When Ge2 K1 Lu1 O6 in C2/c is calculated with r2SCAN+rVV10, the shear modulus is 48 GPa and the Young's modulus is 124 GPa.
When orthorhombic YFeO3 in Pnma is calculated with r2SCAN+U, the shear modulus is 91 GPa and the Young's modulus is 236 GPa.
We ran r²SCAN on intermetallic DyMgCo in Cmcm and found that its shear modulus is 28 GPa and its Young's modulus is 73 GPa.
When Mg2 S1 Se2 Zn1 in Cc is calculated with r2SCAN+rVV10, the shear modulus is 21 GPa and the Young's modulus is 57 GPa.